First-principles data

NbHf2Se2Te4 (P3m1) / r²SCAN+rVV10 / density of states within about 0.2 eV of the Fermi energy 0.546 states/eV per atom
CoIrSi (P4/nmm) / r2SCAN meta-GGA / density of states within about 0.2 eV of the Fermi energy 0.992 states/eV per atom
UWN4 (P4/mmm) / revTPSS / density of states within about 0.2 eV of the Fermi energy 0.387 states/eV per atom
Ga$_{6}$Au$_{3}$Pd (P3m1) / r2SCAN meta-GGA / density of states within about 0.2 eV of the Fermi energy 0.298 states/eV per atom
GaAgAu$_{4}$ (Cmmm) / r²SCAN+rVV10 / density of states within about 0.2 eV of the Fermi energy 0.260 states/eV per atom
Np$_{2}$KS$_{6}$ (Immm) / DFT-LDA / density of states within about 0.2 eV of the Fermi energy 1.534 states/eV per atom / spin polarization around the Fermi energy 99.88 % / maximum atom-resolved spin moment 3.145 μB
Pt$_{4}$Co$_{3}$Fe$_{3}$ (P3m1) / vdW-DF2 / density of states within about 0.2 eV of the Fermi energy 1.062 states/eV per atom / spin polarization around the Fermi energy -40.47 % / maximum atom-resolved spin moment 2.709 μB
Hf$_{3}$Te$_{2}$ (I4/mmm), +2.25% uniaxial strain parallel to [100] / DFT-LDA / density of states within about 0.2 eV of the Fermi energy 0.484 states/eV per atom
BiZrEr (P4/nmm), under 1.5 GPa / DFT (PBEsol) (remark: doubtful: the cells may be in different spin or electronic states, so their differences needn't come from the stated change) / density of states within about 0.2 eV of the Fermi energy 3.311 states/eV per atom / spin polarization around the Fermi energy -80.84 % / maximum atom-resolved spin moment 2.415 μB
BiVCl6 (R-3), +2% uniaxial strain along [0001] / TPSS / density of states within about 0.2 eV of the Fermi energy 0.751 states/eV per atom / spin polarization around the Fermi energy 100 % / maximum atom-resolved spin moment 1.841 μB
GaCdTiMg (Pmmm), -1.5% biaxial (010) strain at constant perpendicular cell length / r2SCAN meta-GGA / density of states within about 0.2 eV of the Fermi energy 0.443 states/eV per atom / average v$_{F}$ 4.541 10⁵ m/s / energy relative to the unstrained structure 6.064 meV per atom / half-trace of the in-plane stress tensor (compression negative) -3.406 GPa
Ag$_{2}$CoLa$_{4}$ (C2/m), under 2 GPa / vdW-DF3-opt2 / density of states within about 0.2 eV of the Fermi energy 0.929 states/eV per atom